First-principles data

Formula	Space group	Case	Method	Remark	CQ(⁹¹Zr) [MHz]	∫(ρ↑ − ρ↓) dV over the atom's Voronoi cell [electrons]
monoclinic zirconia	P21/c	magnesium–vacancy complex (Mg(Zr)–V(O)), charge +1, spin 1/2, on the O site with 3 Zr at a mean 2.09 Å, about C1 symmetry, nucleus: Zr with 7 O at 2.04 to 2.28 Å, 4.64 Å from the atom with the most spin	PBEsol on HSE06 geometries	this charge is never the stable one	-24.3	0.002